First-principles data

| Formula | System | Theory | Remark | Et − Ev (-1/-2), Al0.25Ga0.75N [eV] |
|---|---|---|---|---|
| a Si dangling bond (backed by three N) with As in place of the Si near the interface of Si3N4 on the polar faces of Al0.25Ga0.75N | 1.0 Å into the amorphous Si3N4 from interface 2, the N face, (000-1), of Al0.25Ga0.75N against Si3N4 | HSE06 | one site in one model; includes a wider rearrangement of the stack; this method missed its lab check | 3.59 |